{"compound": "CdSn2O3", "space_group": "C2/m", "method": "r2SCAN+D3(BJ)", "a-axis lattice constant [angstrom]": 9.892, "lattice constant b [angstrom]": 5.471, "lattice constant c [angstrom]": 8.411}
{"compound": "tetragonal ordered Sc₀.₇₅Al₀.₂₅N", "space_group": "I4/mmm", "method": "DFT (PBE)", "a-axis lattice constant [angstrom]": 4.448, "lattice constant c [angstrom]": 8.766}
{"compound": "cubic Pd₃Li", "space_group": "Pm3̄m", "system": "arsenic-on-lithium substitution, 1 out of 8", "method": "DFT (PBE)", "a-axis lattice constant [angstrom]": 3.895, "⟨d⟩ from the doped site to its 12 NNs [angstrom]": 2.763, "volumetric strain based on volume per atom [%]": 0.739}
{"compound": "cotunnite-type SrH2", "space_group": "Pnma", "system": "K substituting for Sr, 1 in 8", "method": "DFT (PBEsol)", "a-axis lattice constant [angstrom]": 5.998, "lattice constant b [angstrom]": 3.982, "lattice constant c [angstrom]": 7.105, "⟨d⟩ from the doped site to its 9 NNs [angstrom]": 2.774, "volumetric strain based on volume per atom [%]": -1.089}
{"compound": "rhombohedral In₃GaSe₂S₂", "space_group": "R3m", "method": "PBE+D3(BJ)", "a-axis lattice constant [angstrom]": 3.888, "lattice constant c [angstrom]": 48.52}
{"compound": "cubic AlN", "space_group": "F4̄3m", "system": "germanium-on-aluminum substitution, 6.25% Ge doping", "method": "DFT (PBEsol)", "a-axis lattice constant [angstrom]": 4.381, "⟨d⟩ from the doped site to its 4 NNs [angstrom]": 1.885, "volumetric strain based on volume per atom [%]": 0.222}
{"compound": "rhombohedral ordered Mg₀.₇₅Zn₀.₂₅S", "space_group": "R3̄m", "method": "DFT (PBEsol)", "a-axis lattice constant [angstrom]": 3.636, "lattice constant c [angstrom]": 35.58, "ρ_calc [g/cm^3]": 3.260, "mean distance to the closest neighbouring atom [angstrom]": 2.561, "shortest interatomic contact [angstrom]": 2.530}
{"compound": "CdZn4O5", "space_group": "Cm", "method": "DFT (PBEsol)", "a-axis lattice constant [angstrom]": 5.667, "lattice constant b [angstrom]": 3.272, "lattice constant c [angstrom]": 13.75}
{"compound": "triclinic ordered Ga₀.₇₅Al₀.₂₅P", "space_group": "P1", "system": "nitrogen-on-phosphorus substitution (site 4 of 4), 1 out of 16", "method": "r2SCAN meta-GGA", "a-axis lattice constant [angstrom]": 3.813, "lattice constant b [angstrom]": 6.605, "lattice constant c [angstrom]": 6.600, "⟨d⟩ from the doped site to its 4 NNs [angstrom]": 2.031, "volumetric strain based on volume per atom [%]": -3.554}
{"compound": "tetragonal PtNiCu₆", "space_group": "P4/mmm", "system": "gallium-on-nickel substitution, 1 out of 4", "method": "DFT (PBE)", "a-axis lattice constant [angstrom]": 3.681, "lattice constant c [angstrom]": 7.299, "⟨d⟩ from the doped site to its 12 NNs [angstrom]": 2.590, "volumetric strain based on volume per atom [%]": 0.986}
{"compound": "rutile MgF₂", "space_group": "P4₂/mnm", "experiment": "a = 4.65, c = 3.07 Å (C4 (rutile) type)", "method": "DFT (PBEsol)", "a-axis lattice constant [angstrom]": 4.639, "lattice constant c [angstrom]": 3.062}
{"compound": "GeSe", "system": "atomically thin sheet", "method": "DFT (PBEsol)", "a-axis lattice constant [angstrom]": 3.945, "lattice constant b [angstrom]": 4.045, "geometric thickness (center to center of the outermost atoms) [angstrom]": 2.649}